1. the reaction CH3OH* → CH3O* + H* on Ru(0001) precovered with 1.9 (EtCp) per nm², 1.59 nm² cell: optB88-vdW//rev-vdW-DF2 (remark: the same calculation in rev-vdW-DF2 missed its lab check on clean surfaces' barriers; any barrier to entering the layer is left out) apparent activation barrier, referenced to the gas-phase reactant 0.01 eV